Q: What does r2SCAN give for an In atom (with a share of the trapped electrons; neighbours O at 2.01, 2.17 and 2.22 Å; nearest metal In at 2.81 Å; 2.04 Å from the defect) at an O vacancy (charge 0; the missing O was bonded to 3 In and 1 Zn; nearest metals In at 1.5 Å, In at 2.0 Å, In at 2.4 Å, Zn at 2.5 Å and Zn at 3.1 Å) in amorphous InGaZnO4 (remark: such values missed their lab check, which had only other elements; a learned potential made the glass)?
A: The QCC C_Q for In-115 is -389 MHz and the electric field gradient asymmetry parameter is 0.28.

Q: What does HSE06 give for a freestanding buckled arsenene monolayer with one adsorbed F atom (remark: not checked against measurements)?
A: The binding energy of the free neutral atom to the sheet (positive if bound) is 2.38 eV.

Task: estimate the LC-ωPBE-D3(BJ)/SMD//B3LYP-D4 result for Ge–Si bond oxidation in Ge(SiH3)2F-SiH3 (SiGe cluster model) by aqueous H2O2 (microsolvated by 3 additional H2O, c(etchant) = 1 mol/L, oxidation in multiple steps) (remark: this method missed its lab check).
Answer: ΔG(separated reactants → reactant complex) at 25 °C 25.3 kJ mol⁻¹, Gibbs activation energy ΔG‡ of TS1 measured from the separate reactants (2 H transfers with formation of the Si-O bond, 25 °C) 91.0 kJ mol⁻¹, ΔG of the pre-cleavage intermediate measured from the separated reactants at 25 °C 91.3 kJ mol⁻¹, Gibbs energy of the second transition state relative to the separated reactants (Ge-O forms, Ge-Si breaks, O-O breaks and 2 H transfers, 25 °C) 122.5 kJ/mol and ΔG of the product complex vs. separated reactants (25 °C) -414.2 kJ mol⁻¹

Task: estimate the r²SCAN+rVV10 result for an F atom (in F3Ge; bonded to Ge, and to Cu of the surface; one of 2 alike) of reacted GeF4 (split into F3Ge (on Cu) and F (on Cu)) on adsorbate-free Cu(111) (coverage 1.14 × 10¹⁴ cm⁻²) (remark: other products may be lower).
Answer: d_F-Ge 1.81 Å, bond length between adsorbate F and surface Cu 2.21 Å and vertical offset Δz from the highest non-H atom of the pre-adsorption surface 2.2 Å

Task: estimate the RPBE//rev-vdW-DF2 result for the reaction RhCl(PF3)* → Rh(PF3)* + Cl* on Al/Rh-terminated RhAl(110) (remark: the saddle has no imaginary mode on a rigid slab).
Answer: forward barrier Ea,fwd, referenced to the adsorbed reactant 0.31 eV

Q: What does transition-state theory on rev-vdW-DF2//r²SCAN+rVV10 give for the reaction aniline → NHPh* + H* (by N-H scission) on bare Ru(10-10) (0.92 nm² cell, gas at 10 Pa) (remark: this method missed its lab check on sticking probabilities; its electronic state is in doubt; r2SCAN+rVV10's magnetism here may be an artefact; with estimated vibrations)?
A: The log10 of the site-normalized net reaction rate in s⁻¹ at 150 °C, with competing channels neglected is 4.0, the log10 of the site-normalized net reaction rate in s⁻¹ at 250 °C, with competing channels neglected is 4.4, the log10 of the site-normalized net reaction rate in s⁻¹ at 350 °C, with competing channels neglected is 4.3 and the log10 of the site-normalized net reaction rate in s⁻¹ at 450 °C, with competing channels neglected is 4.3.

Q: What does rev-vdW-DF2 give for the reaction Ti(CH3CH(CH3)O)2N* + H* → Ti(CH3CH(CH3)O)N* + CH3CH(CH3)OH* on N/Ti-terminated TiN(100) (remark: this method missed its lab check; the saddle is only one stage's, and another may be higher; DFT didn't follow the whole path)?
A: The Ea relative to separately adsorbed reactants is 1.85 eV.

Q: What does ωB97X-D3(BJ) give for gaseous CH3CHFCH3 (name: 2-fluoropropane)?
A: The bond length r(C-H) is 1.093 Å, the C–C bond length is 1.515 Å and the bond length r(C-F) is 1.405 Å.

Q: What does r²SCAN on r²SCAN+rVV10 geometries give for a Zr atom (bonded to 4 Cl, and to 3 O of the surface) of intact adsorbed ZrCl4 on a-Al2O3 with OH coverage of 7.2 nm⁻² (coverage 0.90 × 10¹⁴ cm⁻²) (remark: one small patch, and a learned potential made the glass; the surface is metastable, as it has a lower form; a bond of the surface opens)?
A: The Bader charge on Zr in the ground state is 2.51 e, the q_Bader(Zr) with the core hole (hole charge included) is 2.44 e and the adsorbate Bader electron gain in the core-hole state (overstates charge transfer) is 0.34.

Task: estimate the r2SCAN result for interstitial Al in Al2Lu (Fd-3m) (remark: a host atom left its site as it relaxed).
Answer: Ω_rel (supercell size: 192 sites) 26.9 Å³ and distance from the point-defect atom to the closest aluminum atom 2.44 Å

Task: estimate the LAK on r²SCAN geometries result for a Zn atom (bonded to 4 O; 3.57 Å from the defect) at an O vacancy holding one H (charge +1; as H on metal; the missing O was bonded to 1 In, 1 Ga and 2 Zn; nearest metals Ga at 1.9 Å, Zn at 2.0 Å, Zn at 2.4 Å, In at 2.8 Å and Zn at 3.6 Å) in amorphous In-Ga-Zn oxide (In:Ga:Zn = 1:3:6) (remark: such values missed their lab check; a learned potential made the glass).
Answer: electric quadrupole interaction constant C_Q(⁶⁷Zn) 18.1 MHz

Task: estimate the r2SCAN result for an O atom (neighbours Ga at 1.85 Å (which has 3 O), Ga at 1.90 Å (4 O), In at 2.14 Å (5 O); 2.93 Å from the defect) at an O vacancy holding one H (charge -1; as H on metal; the missing O was bonded to 1 Ga and 3 Zn; nearest metals Ga at 1.7 Å, Zn at 2.0 Å, Zn at 2.5 Å, Zn at 2.6 Å and Zn at 3.3 Å) in amorphous In-Ga-Zn-O (In:Ga:Zn = 1:1:4) (remark: not checked against measurements; a learned potential made the glass; it may ionize in a larger cell; metals trap two of the electrons, and in HSE06 such forms are almost never as stable as charge +1; includes a lasting rearrangement of the glass; without the cell's charged background, about 0.2 eV higher per unit of positive charge; with the core hole its sign may differ).
Answer: ΔEB(O 1s, initial state) with respect to the pristine-film O average -0.30 eV and initial-state ΔBE(O 1s) vs. the same atom without the defect -0.56 eV

Q: What does B2GP-PLYP-D3(BJ)//ωB97X-D3(BJ) give for the gas-phase dissociative electron attachment e⁻ + ReO2(OMe) → ReO(OMe) + O⁻ (remark: not checked against measurements)?
A: The thermodynamic threshold (T = 0 K) is 5.80 eV.

Q: What does LC-ωPBE-D3(BJ)/SMD//B3LYP-D4 give for the aqueous cleavage of the Si-O bond of Si(OH)3-OSO2OH (a cluster model of SiO2 in sulfuric acid) by H3PO4 (3 further explicit waters, etchant at 1 mol/L, associative path) (remark: this method missed its lab check; in ωB97M-V/SMD it lies below a neighboring minimum, so is no barrier from that side)?
A: The Gibbs free energy of TS2 (Si–O bond cleavage with H transfer) relative to the separated reactants at 25 °C is -3.2 kJ mol⁻¹.

Task: estimate the optB88-vdW//rev-vdW-DF2 result for the reaction Ir(C2H4)2(acac)* → Ir(C2H4)(acac)* + C2H4* on Ir(211) precovered with 4.4 Al per nm² (1.82 nm² cell, acac: acetylacetonate) (remark: the same calculation in rev-vdW-DF2 missed its lab check on clean surfaces' barriers; DFT didn't follow the whole path; the clean surface's value is doubtful; it binds differently on the clean surface).
Answer: ETS(covered) − ETS(clean), both relative to the gas phase -0.03 eV

Task: estimate the CCSD(T)//PBE0-D3(BJ) result for the gas-phase reaction [BHCl2]2 → 2 BHCl2 (remark: not checked against measurements).
Answer: ΔH_diss at 298 K 4.7 kJ mol⁻¹